Simulation summary

At the DFT-PBEsol level, Ni at the Ca position in fluorite calcium fluoride (substituted fraction x = 1/8) shows a total spin magnetic moment of the cell of 2 Bohr magnetons and a largest local magnetic moment (spin contribution) of 1.724 Bohr magnetons. According to DFT (LDA), the (11-20) surface of Hf3TiBi2P2 (P3m1) (9.4 Å film) has a theoretical bandgap energy of 0.00 eV. According to DFT-HSE06, the (001) surface of Sr2PtI (P21/m) (9.0 Å film) has a theoretical bandgap energy of 0.00 eV. According to DFT-r2SCAN, Ta2Ru3Al (#123) has an a-axis length of 3.114 Å, a lattice parameter c of 9.231 Å, a crystallographic density D_x of 12.84 g/cm^3, a ⟨d_NN⟩ of 2.675 Å and a minimum interatomic distance of 2.655 Å. At the WC level, Pb at the Cu position in CaCu2O3 (#59) (substituted fraction x = 1/16) shows an electronic DOS in a window of about ±0.4 eV centered on the Fermi energy of 0.293 states/eV per atom. According to DFT-HSE06, ScZrRuCo(1 1 0) (#216) (11.2 Å thick) (remark: doubtful: it includes the strain energy of another functional's geometry) has a surface energy of 2.25 J m⁻². At the DFT-HSE06 level, B substituting for As in Cu3AsS4 (P-43m) (1 in 4) shows an electronic DOS in a window of about ±0.4 eV centered on the Fermi energy of 0.356 states/eV per atom. At the DFT-PBEsol level, a neutral Cs vacancy in Cs2LiTlCl6 (Fm-3m) (30-atom cell) (remark: doubtful) shows a total spin magnetic moment of the cell of 0.013 Bohr magnetons and a largest local magnetic moment (spin contribution) of 0.002 Bohr magnetons. At the r2SCAN+SOC level, C substituting for N (site 1 of 7) in Hf3Ti4N7 (I4mm) (14.3% C) shows an electronic DOS in a window of about ±0.4 eV centered on the Fermi energy of 0.334 states/eV per atom. At the HSEsol level, ordered W1.5Mo1.5Al (#25) shows a Debye temperature from elastic wave velocities of 471.3 K. At the DFT-HSE06 level, SrMg2PtGa(1 0 0) (#107) (6.6 Å thick) (remark: doubtful) shows an electronic DOS in a window of about ±0.2 eV centered on the Fermi energy of 0.448 states/eV per atom. At the DFT-PBEsol level, a neutral interstitial F atom in CdGa2Se2Te2 (#1) (35-atom simulation cell) shows a theoretical maximum bandgap in the neighbourhood of the Fermi energy of 1.148 eV and a theoretical E_gap (HOMO-LUMO) of 0.000 eV. According to DFT-PBEsol, IrGaGe2 (#63) has an atomic volume of 16.4 A^3/atom. According to DFT-HSE06, Ti5PtZn2 (C2/m) (remark: doubtful: it relaxed to a cell whose proportions differ from the given one's by over 8%) has an electronic DOS in a window of about ±0.4 eV centered on the Fermi energy of 0.704 states/eV per atom. At the TM level, a neutral Al interstitial in In6AlSb7 (#44) (28-atom cell, μ_i = μ_i(pure element)) (remark: doubtful: it includes the strain energy of another functional's geometry) shows an energy of formation of 1.91 eV. At the r2SCAN+rVV10 level, Hg at the Ag position in RaAgSF (#129) (substituted fraction x = 1/8) shows a total spin magnetic moment of the cell of 1 Bohr magnetons and a largest local magnetic moment (spin contribution) of 0.226 Bohr magnetons.